Calculated properties

tetragonal (P42/nmc) HfO2 with Mg on 3.12% of the cation sites and compensating vacancies on 1.56% of the O sites, stress-free, one quasi-random Hf31MgO63 cell by PBEsol (remark: the same calculation in r2SCAN+rVV10 missed its lab check) -> energy relative to the polar o-phase (Pca2_1) 56.1 meV per formula unit
amorphous In-Ga-Zn oxide (In:Ga:Zn = 4:2:3), O atom (bonded to 1 In and 2 Zn at 1.86 to 2.06 Å), defect-free, quenched sample 3 by r2SCAN with semicore states (remark: such values missed their lab check; a learned potential made the glass; the sign means little, as η is near 1) -> ¹⁷O C_Q -3.50 MHz
SrTiO3 with the perovskite structure, stress-free, space group Cc, pseudocubic axes a ≤ b ≤ c by PBEsol on r2SCAN+rVV10 geometries (remark: this method missed its lab check; its symmetry isn't settled) -> optical dielectric constant ε_opt (E ∥ a) 6.24, clamped-ion permittivity along the b axis 6.26, high-frequency relative permittivity parallel to the c axis 6.26
amorphous SiO2 surface with an OH density of 4.1 nm⁻², reaction O-[C3H9Si]* + RuCp2 → O-Ru(C5H5)* + [C3H9Si]C5H5 (RuCp2 = bis(cyclopentadienyl)ruthenium) at a full inhibitor layer of (dimethylamino)trimethylsilane (bound by SiMe3(NMe2) + H* → SiC3H9* + C2H7N; 2.8 per nm²), less one molecule per cell,, surface cell area 1.45 nm² by r2SCAN+rVV10 (remark: not checked against measurements; one patch of a glass that a learned potential made; the slab has a lower form) -> ΔEr for forming the adsorbed products from the non-interacting reactants 2.09 eV, energy of the separated products relative to the separated reactants 3.17 eV
Cu solute atom in the Σ9 (221)/[1-10] symmetric tilt GB of face-centred cubic Al, most stable interstitial site, solute coverage of 1 atom per 0.96 nm² by r²SCAN (remark: this method missed its lab check) -> impurity segregation energy with respect to the substitutional position in bulk Al (negative = attractive) -0.36 eV
bare Ru(0001), WCl5 adsorbed, 1.01 nm² cell by r2SCAN+rVV10 -> adsorption energy for molecular (undissociated) adsorption, negative if favourable -5.34 eV
a-InGaZnO (In:Ga:Zn = 5:1:6), Zn atom (with a share of the trapped electrons; neighbours O at 1.96, 1.98 and 2.01 Å; nearest metal Zn at 2.39 Å; 6.14 Å from the defect) at interstitial H (charge -1; as a hydroxyl; nearest metals Zn at 2.3 Å, Zn at 2.4 Å, Zn at 2.8 Å, Zn at 2.8 Å and In at 2.8 Å) by LAK ΔSCF on r2SCAN geometries (remark: not checked against measurements; a learned potential made the glass; it may ionize in a larger cell; metals trap two of the electrons, and in HSE06 such forms are almost never as stable as charge +1; includes a lasting rearrangement of the glass; without the cell's charged background, about 0.2 eV higher per unit of positive charge) -> ΔEB(Zn 2p) with respect to the pristine-film Zn average -0.03 eV
a Si dangling bond (backed by three Si) with added Cl near the interface of nitrided SiO2 on Si(001), 1.4 Å into the Si from interface 1 by HISS (remark: one site in one model; shallow levels aren't counted; a lower structure may be missing) -> stable charge state throughout the Si band gap 0.00 e
the aqueous oxidation of the Si-Si bond of SiHF2-SiH3 (a cluster model of silicon) by H2O2, 3 further explicit waters, etchant at 1 mol/L, multistep oxidation by B3LYP-D4/C-PCM (remark: this method missed its lab check) -> Gibbs free energy increase at 25 °C between the two points that define the ωB97M-V barrier 54.3 kJ mol⁻¹
a vacancy of Te beside a vacancy of Te across the layer in free-standing monolayer 2H-WTe2 by dielectric-dependent range-separated hybrid r2SCAN -> charge state with the lowest formation energy at midgap EF 0.00 e, stable charge state, max. 0.00 e, lower limit of the stable charge-state range -1 e
hcp Ru(0001)/ThSi2-type LaSi2(100) interface, lower crystal first, 30:3 ratio of surface cells, max. strain 1.5%, 26° between close-packed directions of adjacent crystals by LAK + Landauer transport (remark: the same calculation in r2SCAN missed its lab check on sharp joins of pure metals; an idealized interface) -> area-normalized resistance 2.98 fΩ m², R̄ (incident from bottom Ru) 86.2 %, mean electron reflection probability, upper LaSi2 side 55.4 %, G/A (Landauer) 0.2377 ×10¹⁵ S/m²
the gas-phase dissociation GeCl(OH)⁻ → GeCl⁻ + OH by ωB97M-V//ωB97X-D3(BJ) (remark: not checked against measurements) -> 0 K dissociation energy 3.96 eV
F in place of one Co atom in the top plane of the Co/Si-terminated CoSi2(110) surface, F relaxes off the site by BEEF-vdW on rescaled rev-vdW-DF2 geometries (remark: the same calculation in rev-vdW-DF2 missed its lab check on pure metals) -> substitution energy with F referenced to HF(g) − ½ H2(g) and Co to ferromagnetic bulk Co -0.05 eV, segregation energy ΔE_seg referenced to a like site 3.8 Å beneath the surface (negative values favour this site) -2.57 eV
CH2C(O)CHC(CH)O* + O* → CH2C(O)CHC(C)O* + OH* on Rh(211) by optB88-vdW//rev-vdW-DF2 (remark: not checked against measurements) -> reaction energy with each species adsorbed separately -0.31 eV
amorphous TiO2 surface with an OH density of 4.1 nm⁻², TiCl4 adsorbed on a full inhibitor layer of butanethiol (bound by BuSH + OH* → C4H9S* + H2O; 2.7 per nm²), surface cell area 1.46 nm² by transition-state theory on r2SCAN+rVV10 (remark: not checked against measurements; one patch of a glass that a learned potential made; with estimated vibrations) -> activation energy of non-dissociative desorption at 250 °C (Arrhenius) 1.60 eV, log10 of the pre-exponential for desorption of the adsorbed molecule without reaction, in s⁻¹, at 250 °C 17.1, log10 of the molecular desorption rate constant in s⁻¹ at 150 °C -1.9, log10 of the molecular desorption rate constant in s⁻¹ at 250 °C 1.7, log10 of the molecular desorption rate constant in s⁻¹ at 350 °C 4.2
amorphous HfO2 surface with an OH density of 6.7 nm⁻², reaction O-H* + Hf(OtBu)4 → O-Hf(OtBu)3* + tBuOH (Hf(OtBu)4 = tetrakis(tert-butoxo)hafnium) at a full inhibitor layer of trimethoxy(propyl)silane (bound by Si(nPr)(OMe)3 + H* → SiC5H13O2* + CH4O; 2.5 per nm²), less one molecule per cell,, 10 Pa gas pressure, 1.19 nm² cell by transition-state theory on r2SCAN+rVV10 (remark: not checked against measurements; crowded by its periodic images; from a constrained structure, not a true saddle; one patch of a glass that a learned potential made; the top may be a constrained point on the way into the layer; with estimated vibrations) -> base-10 logarithm of the per-site net rate in s⁻¹ at 150 °C, assuming no competing reactions -8.6, base-10 logarithm of the per-site net rate in s⁻¹ at 250 °C, assuming no competing reactions -8.5, base-10 logarithm of the per-site net rate in s⁻¹ at 350 °C, assuming no competing reactions -8.5
scission of IrI* into Ir* and I* on an IrAl(110) surface exposing both Al and Ir by rev-vdW-DF2 (remark: this method puts whole depositions too far uphill) -> reaction energy with each species adsorbed separately 0.17 eV
W in #229, pulled along [100] under a steady isostatic pressure of 8 GPa, otherwise free to deform, stress and strain zeroed after pressurization by PBEsol -> true tensile stress σ at ε = 15% 31.4 GPa, true tensile stress σ at ε = 17.5% 29.8 GPa
the reaction MoF6* → MoF5* + F* on Mo(110) by harmonic transition-state theory on optB88-vdW//rev-vdW-DF2 (remark: the same calculation in rev-vdW-DF2 missed its lab check on barriers; the saddle is mainly another motion than the bond's breaking) -> log10 kb (s⁻¹ per site, unit coverages) at 300 °C -7.3, base-10 logarithm of the reactive sticking coefficient at 300 °C 0.0
Ta single atom + 21.8° 5/7 tilt GB (N-N bonds) in free-standing h-BN monolayer by RPBE on r2SCAN+rVV10 geometries (remark: the same calculation in r2SCAN+rVV10 missed its lab check) -> binding energy at the most stable site, relative to the free atom (positive = bound) 4.64 eV, energy at the penetration transition state, referenced to the free atom 0.73 eV, energy at the most stable site relative to an adatom on the pristine sheet -4.54 eV, relative energy of the pass-through transition state (zero: adatom on pristine sheet) 0.83 eV
isolated system of one neutral helium atom and one neutral tungsten atom, lowest state identified, negative values mean the tungsten end is negative by scalar-relativistic r2SCAN -> net electric dipole at a pair distance of 1.4 Å -0.92 D, net electric dipole at a pair distance of 1.5 Å -1.33 D, net electric dipole at a pair distance of 1.6 Å -2.58 D, net electric dipole at a pair distance of 1.8 Å -2.11 D, net electric dipole at a pair distance of 2 Å -1.63 D, net electric dipole at a pair distance of 2.2 Å -1.21 D
Ti at the coincidence interface of Cu(111) with N-terminated WC-type TaN(0001), one solute atom per 0.66 nm², matched at 4:3 surface cells, rotated by 30°, TaN strained by -0.6% and -0.6% by r²SCAN (remark: this method missed its lab check; an idealized interface, with no sites tried inside the TaN; the two sides sheared, so it depends on the coverage; the fracture surfaces are metastable) -> Rice-Wang strengthening energy per solute atom (positive = strengthening, negative = embrittling), solute remaining on the TaN surface -1.07 eV, areal change in work of separation caused by the solute (negative if embrittling), solute on the TaN fracture surface -0.26 J/m^2
Mn segregated to the Σ11 (113)[1-10] symmetric tilt GB in face-centred cubic Ir, substitutional (Ir replaced), solute loading 2.72 atoms per nm² by r²SCAN -> minimum Mn-Ir distance 2.53 Å, Bader charge of the Mn solute 1.00 e, segregation-induced normal expansion of the grain boundary, relative to the undecorated boundary -0.02 Å, μ(Mn solute) 3.43 μ_B
splitting of a free AsH2(CF3) molecule into neutral AsH(CF3) and H fragments by r2SCAN-D4//ωB97X-D3(BJ) (remark: not checked against measurements) -> bond dissociation energy (BDE) at 0 K 3.07 eV
an isolated pair of neutral He and Rh atoms, lowest electronic state found, classical scattering by the repulsive part of the potential, by centre-of-mass energy by scalar-relativistic CCSD(T) (remark: not checked against measurements; less sure, as one determinant describes the pair poorly) -> elastic momentum-transfer cross section Qm at 100 eV 1.50 Å², elastic momentum-transfer cross section Qm at 300 eV 0.789 Å², elastic momentum-transfer cross section Qm at 1000 eV 0.333 Å², elastic momentum-transfer cross section Qm at 3000 eV 0.119 Å²
SiH2 + rearranged SiH3O⁺ + 2e⁻ channel in the electron ionization of gas-phase SiH2(OSiH3) by PBE0-D3(BJ)//ωB97X-D3(BJ) (remark: not checked against measurements) -> thermochemical reaction threshold ΔE(0 K) 10.79 eV
gas-phase reaction N(CH3)3 → N(CH3)2 + CH3 by a collision-limit estimate on PBE0-D3(BJ) with Lindemann falloff (remark: not checked against measurements) -> lg(k_upper / s⁻¹) at 300 °C, 100 Pa of N2 -9.0
gas-phase DEA reaction WF2Cl + e⁻ → WFCl⁻ + F by B2GP-PLYP-D3(BJ)//ωB97X-D3(BJ) (remark: not checked against measurements; a ground state's spin is unsure) -> thermochemical reaction threshold ΔE(0 K) 3.92 eV
amorphous ternary oxide containing indium and gallium in a mole ratio of 1 to 2, In atom (neighbours O at 2.10, 2.14, 2.16, 2.18, 2.19 and 2.27 Å; nearest metal Ga at 3.10 Å; 3.06 Å from the defect) at interstitial H (charge +1; as a hydroxyl; nearest metals Ga at 2.4 Å, Ga at 2.5 Å, In at 2.6 Å, In at 2.9 Å and In at 3.1 Å) by r2SCAN ΔSCF (remark: not checked against measurements; a learned potential made the glass; without the cell's charged background, about 0.2 eV higher per unit of positive charge) -> ΔEB(In 3d) with respect to the pristine-film In average -0.14 eV
amorphous Al2O3 with 7.2 OH per nm², reaction Mo(cht)(CO)3 → Mo(cht)(CO)2* + CO (Mo(cht)(CO)3 = tricarbonyl(cycloheptatriene)molybdenum) at a full inhibitor layer of bis(dimethylamino)dimethylsilane (bound by SiMe2(NMe2)2 + H* → SiC4H12N* + C2H7N; 1.8 per nm²), less one molecule per cell,, 1.11 nm² cell, gas at 10 Pa by transition-state theory on r2SCAN+rVV10 (remark: not checked against measurements; one patch of a glass that a learned potential made; the slab has a lower form; with estimated vibrations) -> Arrhenius activation energy at 250 °C, relative to the adsorbed state 1.54 eV, log10 of the prefactor of the reaction from the adsorbed state in s⁻¹ at 250 °C 13.1, decadic logarithm of the rate coefficient in s⁻¹ for reaction out of the adsorbed state at 250 °C -1.8, common logarithm of the rate coefficient for the reverse process (per second) at 250 °C 7.9, log10 of the reaction probability per surface collision at 250 °C -10.4
amorphous In-Ga-Zn oxide (In:Ga:Zn = 2:1:1), Zn atom (bonded to 4 O at 1.94 to 2.17 Å), defect-free, quenched sample 1 by r²SCAN (remark: such values missed their lab check; a learned potential made the glass) -> ⁶⁷Zn quadrupole coupling C_Q (eQV_zz/h) 22.9 MHz, asymmetry ηQ of the quadrupole coupling tensor 0.23
diffusion of the Co self-interstitial along the coincidence interface of B20 CoSi(001) with bcc Ta(110), commensurate 6:15 supercell, rotated 1°, with Ta strained 2.7%/-3.2% by r²SCAN (remark: this method missed its lab check; an idealized interface; the host has moments that may be an artifact; not relaxed in its magnetic state; the interface was relaxed in a higher electronic state) -> segregation energy relative to the same defect in bulk CoSi (negative = favourable) -4.19 eV